formula; case; theory; remark; out-of-plane polarisation at the film centre normalised to the bulk value [%]
shorted capacitor of wurtzite Al0.67Sc0.33N (0001) on Al(111) and under Ru(0001); 8 cation planes thick, ordered alloy with zigzag chains of the rarer cation, fcc Al and hcp Ru strained to fit the film, abrupt single-domain model, polarized toward the top interface; r2SCAN+rVV10; "not checked against measurements; an electrode reconstructed"; 105
polar Pca2_1 Hf₀.₅Zr₀.₅O₂(001) slab between the N faces of two ZrN(111) electrodes shorted together; single-domain ordered-alloy slab with 8 cation planes, rock-salt-structured ZrN strained to match it, abrupt contacts, P = 0 for cubic fluorite; r2SCAN+rVV10; "not checked against measurements; the electrode is strained by up to 6.7%; an electrode reconstructed"; 109
short-circuited Ru(0001)/Pca2_1-Hf₀.₅Zr₀.₅O₂(111)/Ru(0001) heterostructure; 6 cation planes thick, ordered alloy, hcp Ru strained to fit the film, abrupt single-domain model, polarization counted from cubic fluorite, with Zr in place of all the outermost cations at its top interface, polarized away from the top interface; r2SCAN+rVV10; not checked against measurements; 109
a shorted capacitor of polar (Pca21) ZrO2 (001) between Mo(110) electrodes; 8 cation planes thick, bcc Mo strained to fit the film, abrupt single-domain model, polarization counted from cubic fluorite, with 1/2 F added for each outermost cation at its top interface, polarized away from the top interface; r2SCAN+rVV10; not checked against measurements; 97
(001)-oriented polar orthorhombic Hf₀.₅Zr₀.₅O₂ film (space group Pca2_1) between two short-circuited RuAl(110) electrodes; 8 cation planes thick, ordered alloy, CsCl-type RuAl strained to fit the film, abrupt single-domain model, polarization counted from cubic fluorite, with 1/2 O removed for each outermost cation at its top interface, polarized away from the top interface; r2SCAN+rVV10; not checked against measurements; 106
(0001)-oriented wurtzite Al₀.₇₅Y₀.₂₅N between short-circuited hafnium-terminated HfN(111) electrodes; single-domain film of 8 cation layers, zigzag-chain ordering of the minority cation, abrupt interfaces, rocksalt HfN coherently strained to the film; r2SCAN+rVV10; not checked against measurements; 101